Simulation summary

[DFT-PBEsol] Ag1 Al1 Sc1 Zn1 in F-43m, +3% (001) biaxial strain (remark: without LO-TO splitting): highest-frequency Γ mode without LO–TO splitting = 256 cm^-1